AlBN2 (space group Cm), +1% biaxial strain in the (001) plane, other dimensions held; rev-vdW-DF2; ⟨d<sub>NN</sub>⟩ 1.599 Å; minimum first-shell coordination distance d<sub>min</sub> of Al 1.861 Å; longest Al–X distance (X = first-shell neighbor) 1.935 Å
YPt<sub>3</sub> (space group Pm-3m), at the lattice parameters of ScPt<sub>3</sub>; PBEsol; ⟨d<sub>NN</sub>⟩ 2.795 Å; average Y-site bond length (12 nearest neighbors) 2.795 Å
CuRu<sub>3</sub>Al<sub>2</sub> (space group P-3m1), at the lattice parameters of NbRu<sub>3</sub>Al<sub>2</sub>; PBEsol; ⟨d<sub>NN</sub>⟩ 2.598 Å; average Cu-site bond length (8 nearest neighbors) 2.619 Å
LiPd<sub>2</sub>Ge (space group Fm-3m), at the lattice parameters of LiPd<sub>2</sub>Sn; PBEsol; ⟨d<sub>NN</sub>⟩ 2.707 Å; average Ge-site bond length (8 nearest neighbors) 2.707 Å